Computed values

crystal, case, functional, remark, result
"CH3O(ads) → CH3(ads) + O(ads) on NiSi(010) (Ni/Si termination, b < a < c)", -, rev-vdW-DF2, not checked against measurements, reaction energy for separately adsorbed reactants and products -1.28 eV
hydrogenated amorphous SiCN with 39 atomic percent hydrogen (simulated as Si36N22C28H54), "reaction Si-N + CH3OH → Si-OCH3 + H-N of one molecule with one Si-N bond, a single 1.77 Å bond taken as typical, Si under attack has 1 Si–N and 3 Si–C bonds, leaving N bridges 3 Si with angles of 113° and 119° to the attacked bond", r2SCAN on r2SCAN+rVV10 geometries, the same calculation in r2SCAN+rVV10 missed its lab check on reaction energies; the glass is a bond-switching model, "energy of reaction from the separated gas molecule and glass, negative when energetically favored 0.77 eV"
elementary step CH3N(CH3)CH2C(CH3)(O)O* + * → CH3N(CH3)CHC(CH3)(O)O* + H* on Cu(111), -, RPBE//rev-vdW-DF2, not checked against measurements, reaction energy for separately adsorbed reactants and products 0.57 eV
CH3OH(a) → CH3O(a) + H(a) on the Mo(110) surface with a preadsorbed fluorine density of 7.1 atoms/nm², supercell area of 1.12 nm², r2SCAN+rVV10//rev-vdW-DF2, not checked against measurements, reaction energy for separately adsorbed reactants and products -1.23 eV
the reaction CH2N* → CH2* + N* on Al/Sc-terminated Al3Sc(111), -, RPBE//rev-vdW-DF2, not checked against measurements, reaction energy for separately adsorbed reactants and products -0.61 eV
otherwise clean Si(001)-2×1 with one C atom at the nearest like top-layer site not bonded to the site, "reaction SiH2* → SiH* + H* (decomposition of an adsorbed fragment; the group's H moves to a surface Si atom that is two bonds from its site) bridging the two atoms of one dimer (Si and Si), 2.36 nm² supercell", RPBE//r2SCAN+rVV10, not checked against measurements, "energy of reaction to the product, lowest-energy site found -0.31 eV"
amorphous SiO2 film surface with an areal OH density of 4.1/nm², "reaction [C2H3O2]* + Hf(OiPr)4 → OiPr* + [C2H3O2]Hf(OiPr)3 (Hf(OiPr)4 = tetraisopropoxohafnium) at a full inhibitor layer of acetic acid (bound by AcOH + OH* → C2H3O2* + H2O; 3.4 per nm²), surface cell area 1.45 nm²", ωB97M-V//r2SCAN+rVV10, not checked against measurements; one patch of a glass that a learned potential made; the slab has a lower form, "ΔEr for forming the adsorbed products from the non-interacting reactants -1.71 eV; reaction energy to the fully separated products, referenced to the separated reactants -0.27 eV"
"chlorinated monoclinic HfO2(-111), with 9.2 Cl per nm²", "ligand transfer Cl* + CH3COOH → CH3COO* + HCl, which hands CH3COO to a top Hf atom (originally bonded to 4 O and 3 Cl), 1.31 nm² cell", HSE06-D3(BJ)//r2SCAN+rVV10, not checked against measurements; a far lower form of the product probably exists; includes the strain of a crowded layer; the product has a lower form, energy of the separated products relative to the separated reactants 0.18 eV; desorption energy of the product molecule 0.36 eV
reaction Al(CH3CH(CH2)CH3)(CH3CH(CH3)O)* → Al(CH3CH(CH2)CH3)* + CH3CH(CH3)O* on Al-terminated Al3Ti(110), -, rev-vdW-DF2, this method puts whole depositions too far uphill, reaction energy for separately adsorbed reactants and products 0.39 eV
HCOOH* decomposition to CHOH* + O* over Ru(0001) in the presence of coadsorbed ethylcyclopentadienyl (EtCp) at 1.3 nm⁻², supercell area of 1.59 nm², optB88-vdW//rev-vdW-DF2, not checked against measurements; an adsorbed state may be short-lived, reaction energy for separately adsorbed reactants and products -0.55 eV
bond scission in CH2C(C)CH2* to give CH2CCH2* and C* on a β-Mo2N(001) slab terminated by Mo and N atoms, -, rev-vdW-DF2, not checked against measurements, reaction energy for separately adsorbed reactants and products -0.33 eV
the reaction C2H6* → 2 CH3* on Si-terminated tetragonal WSi2(112), -, rev-vdW-DF2, not checked against measurements, reaction energy for separately adsorbed reactants and products -1.35 eV